LiIr2Zn in P-6m2 by r²SCAN => E_f -0.19 eV per atom
Ti4InC3 in #166 by r²SCAN => E_f -0.90 eV per atom
W2AlB4 in #71 by GGA-PBE => E_f -0.17 eV per atom
Tm2Cd6Zn in #2 by r²SCAN => E_f -0.25 eV per atom